First-principles data

At the rev-vdW-DF2 on r²SCAN+rVV10 geometries level, one Sr atom on an ideal, vacancy-free GaSe ML membrane (freestanding) (remark: the same calculation in r2SCAN+rVV10 missed its lab check) shows a depth of the deepest binding site below the free-atom energy (positive if bound) of 1.44 eV and an energy at the penetration transition state, referenced to the free atom of 0.58 eV.

According to ωB97M-V/SMD//B3LYP-D4, the intermediate in the aqueous cleavage of the Si-H bond of Si-H on the dimer of a nine-atom cage cut from Si(100) and capped with H (a cluster model of silicon) by NH2O⁻ (3 further explicit waters, etchant at 1 mol/L, associative path; at this point: adduct) has a Si(central)–H(leaving) Wiberg index of 0.88, a net atomic charge of the silicon centre from intrinsic atomic orbitals of 0.36 e, a charge of the departing H atom in the intrinsic atomic orbital basis of -0.15 e and a Wiberg index of the Si–O bond just formed of 0.35.

According to r²SCAN, N on O's site next to a vacancy of Al in alpha-Al2O3 (R-3c) (charge -1, C1 symmetry) has a d(N–O) at the defect of 1.444 Å and a net integrated spin magnetization of 1 Bohr magnetons.

According to ωB97M-V/SMD//B3LYP-D4, Si–N bond cleavage in the silicon nitride cluster model Si(NHSiH3)(NH2)2-NH2 by F⁻ with NH4⁺ in aqueous solution (3 additional explicit water molecules, 1 M preassociated etchant, alternative associative pathway, not the lowest path found) (remark: this method missed its lab check; ωB97M-V's Si-N barriers are far below those from measured etch rates) has a ΔG‡ at 25 °C (maximum rise in G from the reactants or any prior minimum) of 37.6 kJ mol⁻¹.

According to DD-PBE0 on HSE06 geometries, Cu_Ge in rutile GeO2 (charge 0, spin 3/2, about Cs symmetry, nucleus: Cu with 6 O at 1.90 to 1.98 Å, part of the defect and with the most spin) has a net spin within the atom's Voronoi cell of 1.130 electrons.

According to r²SCAN+rVV10, the ligand transfer F* + Ga(CH3)3 → CH3* + GaF(CH3)2, which hands CH3 to a top Al atom (originally bonded to 4 F and 2 O) on amorphous AlOF (1.39 nm² cell) (remark: one site of one small amorphous model; the starting site has a lower form) has a ZPVE correction to the activation barrier from the adsorbed state of -0.01 eV, a ΔZPE‡ (separated reactants → TS) of 0.01 eV and a zero-point energy change upon adsorption prior to reaction of 0.01 eV.

According to r²SCAN on HSE06 geometries, the Si_La–V_O complex in A-type La2O3 (charge +2, spin 1/2, on the O site with 6 La at a mean 2.73 Å, about Cs symmetry, nucleus: Si with 4 O at 1.65 to 1.68 Å, part of the defect, 6.0 Å from the atom with the most spin) (remark: the isotropic part lacks core polarization) has an isotropic hyperfine constant a(²⁹Si) of 1.05 MHz and an anisotropic HF interaction constant b for ²⁹Si (defined by A∥ = a + 2b) of -0.23 MHz.

According to r²SCAN, the Si_Ge–F_i complex in diamond-cubic Ge (Fd-3m, No. 227) (at the measured lattice, charge +1, C1 symmetry, local vibrational mode: the highest of 4, shared by the defect's Si and F) has a harmonic vibrational wavenumber of 641 cm⁻¹, a harmonic vibrational frequency (64-site supercell, single k-point) of 646 cm⁻¹ and a harmonic frequency with the defect's ²⁸Si replaced by ³⁰Si of 634 cm⁻¹.

According to r²SCAN, an La atom dissolved interstitially in amorphous Ta2N (starting positions at the largest voids, after relaxation, mean over sites) (remark: not checked against measurements; a learned potential made the glass; an estimate, as the glass settled further at some sites) has a dissolution energy relative to bulk La of 1.22 eV.

At the ωB97X-D3(BJ) level, the gas-phase ligand-exchange reaction Si(CH2CH3)2(CH3)2 + Zn(C2H5)2 → Si(CH2CH3)3(CH3) + Zn(C2H5)(CH3) shows a ΔS_r(T = 298 K, P = 1 bar) of -0.4 J/(mol K) and a zero-point vibrational energy contribution to the heat of reaction of -0.4 kJ mol⁻¹.

At the r²SCAN on r²SCAN+rVV10 geometries level, an S atom (in CH3O3S; bonded to 3 O and C; accepting an H bond from O) of the adsorbed product of the step OH* + MeSO3H → O3SMe* + H2O on hydroxyl-covered β-Ga2O3(010) slab with 5.8 terminal and 5.8 bridging OH per nm² of surface (surface coverage 0.73 nm⁻²) (remark: the product may have lower forms) shows a Bader charge on S in the ground state of 3.21 e, a final-state Bader charge of S, including the core-hole charge of 2.38 e and a number of electrons gained by the adsorbate on core-hole formation from Bader analysis, which overestimates the charge transfer of 0.14.

At the ωB97X-V level, the transition state of the gas-phase silylation MoF5 + SiHCl3 → Mo(SiCl3)F4 + HF (doublet path) shows a modulus of the imaginary frequency ω‡ of 1000 cm⁻¹, a Mo···H separation in the additional bonding contact between the reactants of 1.95 Å, an order of the additional molybdenum-hydrogen bond between the two reacting species from Mayer analysis of 0.20, a Mo···Cl separation in the additional bonding contact between the reactants of 3.27 Å, an order of the additional molybdenum-chlorine bond between the two reacting species from Mayer analysis of 0.14 and a Hirshfeld charge of the first reactant fragment of -0.14 e.

According to ωB97M-V//ωB97X-D3(BJ), the prereaction complex for gas-phase formation of Mo(NH2NH)F4 and HF from MoF5 and N2H4 by protonolysis (S = 1/2) (remark: not checked against measurements) has a relative enthalpy ΔH at 298 K (isolated reactants taken as zero) of -140.8 kJ mol⁻¹.

According to RPBE//rev-vdW-DF2, N2H4(ads) → NH2NH(ads) + H(ads) on acetylacetonate-covered Ir(111) (3.1 ligands/nm²) (1.61 nm² cell, acac: acetylacetonate) (remark: not checked against measurements; the layer rearranges into a higher form than its reference, and a lower one may exist; the layer rearranges into a lower form than its reference; the layer has a lower arrangement that the search missed; the search may have missed a lower arrangement of the layer) has a reaction energy at infinite separation of the adsorbed species of 0.07 eV.

At the r²SCAN level, the 24 Ga atoms in amorphous Ga-Zn oxide (Ga:Zn = 1:2) (defect-free, quenched sample 5) (remark: not checked against measurements; a learned potential made the glass) shows a σ of the initial-state Ga 1s CLS over atoms of 0.24 eV, a min. Ga 1s ΔE_B (initial state, vs. mean) of -0.35 eV and a maximum initial-state Ga 1s binding-energy shift relative to the mean over these atoms of 0.48 eV.

At the r²SCAN+rVV10 level, ZrO2:Be (Pca2₁, 3.12% cation-site substitution, 1.56% of O sites vacant for charge balance) (epitaxially strained to the (001) plane of the polar phase at 0% biaxial strain, in its own lowest-energy orientation, single Zr31BeO63 SQS) shows a volume per cation site of 33.95 Å3 and an in-plane film stress, averaged over the two in-plane directions (tensile > 0) of 0.1 GPa.